First-principles data

We ran HSE06+SOC on Ge1 Mg1 Sb2 [I-42d, no. 122] and found that its σ/τ (undoped, 600 K) is 0.00077 ×10¹⁸ per Ω m s and its σ/τ (undoped, 900 K) is 0.030 ×10¹⁸ per Ω m s.

We ran HSE06+SOC on electrons in zinc indium aluminum selenide (Zn3InAlSe6) [R3, no. 146] and found that its peak relaxation-time-normalized power factor at 300 K is 1.7 ×10¹⁰ W/(m K² s), its peak relaxation-time-normalized power factor at 600 K is 4.5 ×10¹⁰ W/(m K² s) and its peak relaxation-time-normalized power factor at 900 K is 8.0 ×10¹⁰ W/(m K² s).

When B2 Ba2 Mg2 O10 Te1 [Cmce, no. 64] is calculated with r²SCAN, the RMS atomic displacement (Ba, a axis, 298 K) is 0.090 Å, the rms vibrational amplitude of Ba in the b direction at 298 K is 0.085 Å, the rms vibrational amplitude of barium in the c direction at 298 K is 0.071 Å, the RMS atomic displacement (Mg, a axis, 298 K) is 0.084 Å, the rms vibrational amplitude of Mg in the b direction at 298 K is 0.071 Å and the rms vibrational amplitude of magnesium in the c direction at 298 K is 0.091 Å.

When CuInMo2O8 [C2/c] (at 600 K) is calculated with r²SCAN, the median MFP of heat-carrying phonons is 5.4 nm, the median heat-carrier speed is 2.5 km s⁻¹ and the median phonon lifetime (heat-carrying modes) is 2.0 ps.

We ran HSE on TmAgTe2 [P-421m] and found that its intrinsic S at 900 K is 72 μV K⁻¹.

We ran r2SCAN+SOC on alpha-lead(II) oxide [P4/nmm, no. 129] and found that its σ/τ (undoped, 900 K) is 0.0012 ×10¹⁸ per Ω m s.

When C12H8CdN2O4S [P-42_1m, no. 113] is calculated with HSE, the electronic contribution to the dielectric constant is 2.79, the refractive index (RI) is 1.67, the birefringence Δn is 0.389, the below-bandgap Fresnel reflectance is 0.063 and the electronic contribution to the polarizability is 30.0 Å³ per formula unit.

We ran r2SCAN+SOC on holes in mercury cadmium oxide (HgCd2O3) [R-3m, no. 166] (remark: The undoped crystal's own electrons and holes change the coefficient by 10 μV/K or more up to 10¹⁹ per cm³ at 600 K and up to 10²⁰ at 900 K, and the second set's often at heavier doping and lower temperature too. Those values, of which some even have their sign reversed, hang on the gap, and on giving electrons and holes the same relaxation time. r2SCAN usually makes a gap too narrow. HSE06 gives these bands a gap of 1.35 eV) and found that its Seebeck coefficient (1e+18 cm⁻³ doping, 900 K) is -116 μV K⁻¹, its Seebeck coefficient (1e+19 cm⁻³ doping, 900 K) is 32 μV K⁻¹, its Seebeck coefficient (1e+20 cm⁻³ doping, 900 K) is 399 μV K⁻¹ and its Seebeck coefficient (1e+21 cm⁻³ doping, 900 K) is 231 μV K⁻¹.

We ran r2SCAN+rVV10 on barium strontium magnesium antimonide (BaSrMgSb2) [Cmc2_1, no. 36] (temp. 600 K) and found that its lattice contribution to the thermal conductivity along a within one grain of size 100 nm is 1.0 W/mK, its lattice contribution to the thermal conductivity along b within one grain of size 100 nm is 0.63 W/mK and its κL along c in a single 100 nm grain is 0.74 W/mK.

When strontium molybdate [Cmcm, no. 63] is calculated with r²SCAN, the centroid of the Sr-projected phonon DOS is 131 cm-1, the centroid of the Mo-projected phonon DOS is 294 cm-1 and the centroid of the O-projected phonon DOS is 422 cm-1.

We ran HSE06+SOC on holes in tantalum nitride [I4_1md, no. 109] and found that its peak τ-scaled power factor σS²/τ at 300 K under the constraint abs(S) ≥ 100 μV K⁻¹ is 3.4 ×10¹⁰ W/(m K² s), its peak τ-scaled power factor σS²/τ at 600 K under the constraint abs(S) ≥ 100 μV K⁻¹ is 9.8 ×10¹⁰ W/(m K² s) and its peak τ-scaled power factor σS²/τ at 900 K under the constraint abs(S) ≥ 100 μV K⁻¹ is 26 ×10¹⁰ W/(m K² s).

When O'3-NaNiO2 [C2/m] is calculated with r2SCAN+U, the mean on-site force constant Φii of Na is 83 N/m, the mean on-site force constant Φii of Ni is 376 N/m and the mean on-site force constant Φii of O is 202 N/m.